crystal, space group, system, functional, mean outward displacement of first-shell atoms from the defect site [angstrom], maximum host-atom displacement [angstrom]
In5Ga3As4Sb4, P1, "point defect v_Sb^{0} (site 4 of 4), 32-atom simulation cell", r2SCAN, -0.295, 1.539